{"compound": "AuAlO2", "space_group": "Pna21", "method": "TM", "hole mass (harmonic mean over directions) [m_e]": 1.799}
{"compound": "U₄B₃C₅", "space_group": "Pmm2, #25", "system": "+2.4% uniaxial strain along [100]", "method": "SG4", "density of states within about 0.4 eV of the Fermi level [states/eV per atom]": 1.205}
{"compound": "MnAlO₃", "space_group": "R3̄, #148", "method": "GGA-PBEsol", "remark": "not the ground state", "formation energy [eV per atom]": -2.23}
{"compound": "CaCoGe", "space_group": "P4/nmm, #129", "method": "HSE12s", "computed band gap [eV]": 0.00}
{"compound": "CaIn₅O₈", "space_group": "F4̄3m, #216", "method": "r²SCAN", "volume [Å³ per atom]": 14.3}
{"compound": "Nb₂MnSe₄", "space_group": "C2/m, #12", "system": "no spin", "method": "GGA-PBEsol", "density of states within about 0.4 eV of the Fermi level [states/eV per atom]": 0.873}
{"compound": "Mn₂ZnAu₃", "space_group": "Cmmm, #65", "method": "PBEsol+DMFT", "largest lasting moment of a d shell in the paramagnet [μB]": 3.767, "largest instantaneous moment of a d shell [μB]": 3.861}
{"compound": "TiPt₂S₅Se", "space_group": "Cm, #8", "system": "+0.75% uniaxial strain along [100]", "method": "r2SCAN+D3(BJ)", "energy relative to the unstrained cell [meV/atom]": 0.035, "uniaxial stress, positive in tension [GPa]": 0.191}